DFT results

According to LDA, Gd-doped antipolar orthorhombic Pbca ZrO2 with 12.5% Gd on the cation sites and 3.12% charge-compensating O vacancies on the O sites (clamped to the polar phase's (111) plane at -2% biaxial strain, in its own lowest orientation, one quasi-random Zr28Gd4O62 cell) (remark: not checked against measurements) has a minimum pseudocubic lattice parameter of 5.050 angstrom, a length of the middle pseudocubic axis of 5.079 angstrom and a longest cell edge in the pseudocubic setting of 5.150 angstrom.